crystal	space group	functional	result
Rb₂Cr₂SnSe₆	C2/m, #12	r2SCAN+rVV10	4p orbital population per Rb atom (occupied states) 6.0; occupied Rb 4p band center relative to the valence band maximum -11.20 eV; 3d orbital population per Cr atom (occupied states) 4.7; occupied Cr 3d band center relative to the valence band maximum -1.79 eV; 5s orbital population per Sn atom (occupied states) 1.3; occupied Sn 5s band center relative to the valence band maximum -7.54 eV
V₃CS₃	P2₁/m, #11	DFT-r2SCAN	EFG V_zz (C) 0.46 ×10²¹ V/m²; C-site field-gradient asymmetry parameter 0.69
Cs₃(BF₄)F₂	Cmc2₁, #36	DFT-r2SCAN	m_e* (DOS) 0.56 mₑ; conduction-band effective DOS at room temperature 1.1e+19 cm^-3; CB1–CB2 separation 1.27 eV; valence-band hole effective mass 20 mₑ; density-of-states mass m_d* for holes 16 mₑ; effective valence band density of states (300 K) 1.6e+21 cm^-3
Tl₃Mn₂SnCl₉	P3̄m1, #164	r2SCAN+U+rVV10	m_h (∥ ab) 1.3 mₑ; m_h* along c 5.9 mₑ
Pd13Au3	Amm2	DFT-r2SCAN	worst-axis resistivity scaling figure of merit ρ_0 × λ 10.1 ×10⁻¹⁶ Ω m²; degree of spin polarization of the current 16 %
LiBaCuAs₂	I4̄m2, #119	DFT-r2SCAN	lightness (L*) 70; CIELAB red-green coordinate a* 1; yellowness (b*) 0.00; CIELAB chroma C* 1
Ac₄ThP₅	I4/m, #87	r2SCAN+rVV10	R(450 nm) 29 %; R(550 nm) 32 %; R(633 nm) 31 %; R(650 nm) 31 %
Ta₆WAl	Pm3̄, #200	DFT-r2SCAN	elastic stiffness C11 333 GPa; elastic stiffness C12 142 GPa; elastic stiffness C44 78.0 GPa
PdCuAu₄	C2/m, #12	DFT-r2SCAN	4d orbital population per Pd atom (occupied states) 9.5; palladium 4d band centre (filled states only, Fermi level at zero) -2.27 eV; 3d orbital population per Cu atom (occupied states) 9.8; copper 3d band centre (filled states only, Fermi level at zero) -2.14 eV; 5d orbital population per Au atom (occupied states) 9.7; gold 5d band centre (filled states only, Fermi level at zero) -4.35 eV
Cu11Ga9	C2/m	DFT-r2SCAN	worst-axis resistivity scaling figure of merit ρ_0 × λ 15.3 ×10⁻¹⁶ Ω m²
Cs₃RbPu₂Br₉	C2/m, #12	r2SCAN+U	EFG V_zz (Rb) -4.31 ×10²¹ V/m²; Rb-site field-gradient asymmetry parameter 0.03; Rb quadrupolar coupling constant C_Q (absolute value) 13.9 MHz; position of the highest-frequency peak in the rubidium NQR spectrum 6.95 MHz
La₅MgIr₃O₁₆	P1̄, #2	r2SCAN shifted to the HSE06 gap	refractive index at 589 nm at 43° to the c axis 1.67; n (λ = 589 nm, E at 44° to b) 2.25; index of refraction at 589 nm along a principal axis tilted 45° from a 2.28